DFT results

| Compound | Case | Functional | Remark | Shortest bond length between an B atom of the adsorbate and an O atom of the surface [Å] |
|---|---|---|---|---|
| BCl3/RuO2(110), clean surface | coverage 0.85 × 10¹⁴ cm⁻², molecular state | vdW-DF2 | at best metastable, as a reacted form is lower in r2SCAN+rVV10 | 1.48 |